DFT results

bcc Mo symmetric tilt Σ9 (114)/[1-10] GB with Br solute, one impurity atom per 0.84 nm²
functional: r2SCAN meta-GGA
remark: not checked against measurements
solute energy at the fracture surface, left in place after cleavage, relative to substitutional solution in bulk Mo (negative = segregates): -5.77 eV

S segregant at the N-terminated Mo(110)/WC-type TaN(0001) coincidence interface, Γ = 1/1.05 atoms/nm², 15:14 interface supercell, twisted by 0.4°, TaN lattice strained 1.4% and -0.7%
functional: r2SCAN meta-GGA
remark: not checked against measurements; an idealized interface, with no sites tried inside the TaN; the fracture surfaces are metastable; the host has moments that may be an artifact
surface segregation energy, substitutional solute in bulk Mo to the Mo fracture surface, negative if bound: -5.18 eV